DFT results

Co3Ni in I4/mmm was studied in DFT-PBEsol, where its net magnetic moment μ equals 1.4 μB per atom. Within PBEsol+D3(BJ), ordered Cs0.5Rb0.5H in #123 is found to have an elastic-constant Debye temperature T_D of 214.4 K. Au2CO3 in P21/m was studied in DFT-PBEsol, where its volume per atom equals 14 A^3/atom. MgSn5O6 (magnesium tin oxide) in #99 was studied in MACE-MPA-0+D3(BJ) (machine-learned potential) (remark: without LO-TO splitting), where its ω_max(Γ) equals 621 cm^-1. Within SevenNet-l3i5 (machine-learned potential), intermetallic TiTa5Al2 in #115 is found to have a volume per atom of 17 A^3/atom. SrCa3Au4 in P3m1 was studied in DFT-PBEsol, where its volume per atom equals 29 A^3/atom. Ba2HgAs2 in Cmc21 (-1.6% biaxial strain in the (001) plane) was studied in GW (G₀W₀@r2SCAN), where its computed E_g^dir equals 0.548 eV. Within rev-vdW-DF2, IrRhPt4Al8 in P2/m is found to have an average DOS within approximately ±0.4 eV of the Fermi level of 0.169 states/eV per atom.